Ga4SiO8 in C2/m was studied in DFT-HSE06, where its unit-cell edge length a equals 12.32 Å, its b lattice parameter equals 2.940 Å, its lattice parameter c equals 9.309 Å, its ρ equals 5.312 g cm⁻³, its average nearest-neighbor distance ⟨d_NN⟩ equals 1.818 Å and its β (conventional cell) equals 126.3 deg.

Within GAM, monoclinic Rb2P2MnS6(010) surface in P2_1/c (6.1 Å thick layer) is found to have a maximum local spin moment of 4.477 μB.

Substitutional lithium on the zinc site (Li(Zn)) (site 3 of 3) in tetragonal Zn3AuSc4 in P4/mmm (1 out of 12) was studied in r2SCAN-L (remark: doubtful: it includes the strain energy of another functional's geometry), where its substitution energy E_sub equals 0.85 eV.

The (001) surface of ScMnGe in P4/nmm (13.4 Å film) was studied in DFT-HSE06 (remark: doubtful: it includes the strain energy of another functional's geometry), where its specific surface energy equals 1.12 J/m².

Within r2SCAN+SOC, Y2ScHf3Ir6 in Immm is found to have a density of states within about 0.4 eV of the Fermi energy of 0.569 states/eV per atom and a mixing energy relative to ScHfIr2 and YHfIr2 in the I4/mmm structure of 3.668 meV per atom.

Al substituting for Nb in NbIr in P4/mmm (6.25% Al) was studied in DFT-HSE06, where its density of states within about 0.4 eV of the Fermi energy equals 0.619 states/eV per atom.

Within rev-vdW-DF2, a neutral aluminum-on-magnesium antisite (Al(Mg)) in trigonal AlZn2Y3Mg3 in P31m (relative to the pure elements, supercell of 27 atoms) (remark: doubtful: it includes the strain energy of another functional's geometry) is found to have a formation enthalpy of -0.46 eV.

Within PBEsol+DMFT, As substituting for O (site 5 of 5) in Ba2NiTe4O10Cl2 in P-1 (1 in 20) is found to have a largest screened d-shell local moment in the paramagnetic phase of 1.874 μB and a highest instantaneous on-site magnetic moment of the d electrons of 1.910 μB.

Within DFT-r2SCAN, tetragonal Sn2GeSi in I-42d is found to have a unit-cell edge length a of 6.071 Å and a lattice parameter c of 12.14 Å.

orthorhombic Zn11Ba3 in Immm was studied in DFT-HSE06, where its density of states within about 0.4 eV of the Fermi energy equals 0.411 states/eV per atom.

Within DFT-r2SCAN, the (001) surface of RhCo in C2/m (8.6 Å film) is found to have a density of states within about 0.2 eV of the Fermi energy of 0.938 states/eV per atom, a spin polarisation in the vicinity of the Fermi level of -52.16 % and a maximum local spin moment of 2.162 μB.

Within DFT-r2SCAN, orthorhombic Sn2Al2GaRhSc3(010) surface in Amm2 (12.0 Å thick layer) is found to have an average nearest-neighbor distance ⟨d_NN⟩ of 2.677 Å, a slab thickness d between the centres of the outermost atoms of 10.37 Å and a minimum nearest-neighbour distance of 2.531 Å.

InAl3P4 in P-4m2 was studied in DFT-r2SCAN, where its unit-cell edge length a equals 3.944 Å and its lattice parameter c equals 11.18 Å.

Within HSE06+D3(BJ), a 2D form of monoclinic Pt5Se7Te3 in Cm (1 layer thick) is found to have a calculated minimum direct band gap of 1.487 eV.

Substitutional cobalt on the silicon site (Co(Si)) (next to 3 Ge and 1 Sn) in rhombohedral Si2GeSn in R-3m (1 out of 16) was studied in DFT-r2SCAN, where its density of states within about 0.4 eV of the Fermi energy equals 0.152 states/eV per atom.

Within HISS, tetragonal Au4LaBa(100) surface in I-4m2 (4.2 Å thick layer) is found to have a vacuum work function of 3.30 eV.